DFT results

TaVC₂ (P4/mmm) / r2SCAN / volume per atom 10.2 Å^3/atom
In₂Ag₃Sn₂ (C2/m), sheared by +2.25% between the [100] and [010] axes / PBE+SOC / density of states within about 0.2 eV of the Fermi energy 0.336 states/eV per atom / ΔE vs. the undeformed cell 0.498 meV/atom / shear stress σs 0.169 GPa
TiBi₂S₆ (Fdd2), -0.75% (001) biaxial strain / PBE / ΔE vs. the undeformed cell 0.180 meV/atom / ⟨σ∥⟩ (tension positive) -0.111 GPa
cubic perovskite lithium metatantalate / HSE06@PBE / calculated Eg^dir 4.917 eV [experimental value: LiTaO3 (R3c): smallest direct gap 4.9 eV (298 K)]